Sn4Ge7Si (P3m1, no. 156), (0001) plane strained biaxially by -3%, remaining dimensions unchanged | BLYP | mean in-plane stress σ_∥ (positive = tensile): -3.455 GPa
Ag8CuNi (Cmmm, no. 65), (001)-plane biaxial strain: +3% | DFT-PBEsol | mean in-plane stress σ_∥ (positive = tensile): 2.712 GPa
VFeF6 (R-3, no. 148), (0001) plane strained biaxially by +2%, remaining dimensions unchanged | DFT-r2SCAN (remark: doubtful) | mean in-plane stress σ_∥ (positive = tensile): 0.712 GPa
rhombohedral BaBiO3 (R-3), +2.25% biaxial strain in the (11-20) plane | PET-MAD-S 1.6 (machine-learned potential) | mean in-plane stress σ_∥ (positive = tensile): 3.178 GPa
antimonselite (Sb2Se3), (010) plane strained biaxially by -3%, remaining dimensions unchanged | rVV10 | mean in-plane stress σ_∥ (positive = tensile): -2.180 GPa